First-principles data

DFT-LDA gives silver hafnium nitride (AgHf₂N₃) (space group P3̄m1) a hole effective mass (harmonic mean over directions) of 0.895 m_0.

rVV10 predicts that C12H10I2CdN2O4 (space group P-1) has a hole effective mass (harmonic mean over directions) of 0.740 m_0, a Hill-averaged shear modulus GH of 5.61 GPa, a VRH-averaged elastic modulus E of 14.78 GPa and a Poisson's ratio νH in the Hill approximation of 0.317.

r2SCAN+D3(BJ) gives C₁₀H₆B₂F₄N₄ (space group C2/m) (6 GPa) (remark: doubtful) a hole effective mass (harmonic mean over directions) of 4.321 m_0.

GGA-PBEsol gives BaSi₇P₁₀ (space group P1) ((001)-plane biaxial strain: +1.6%) (remark: doubtful) a hole effective mass (harmonic mean over directions) of 1.036 m_0.

WC gives Hf3TiO8 (space group R-3m) (at 16 GPa) a hole effective mass (harmonic mean over directions) of 0.737 m_0.

GGA-PBEsol predicts that KNbO3 (space group P4mm) (+2% biaxial strain in the (110) plane, other dimensions held) (remark: doubtful) has a hole effective mass (harmonic mean over directions) of 1.514 m_0.

LAK gives CrGe2 (space group P6222) a hole effective mass (harmonic mean over directions) of 1.594 m_0.

vdW-DF-C09 predicts that Ba2CPNIBr (space group Pm) (remark: doubtful) has a hole effective mass (harmonic mean over directions) of 1.757 m_0.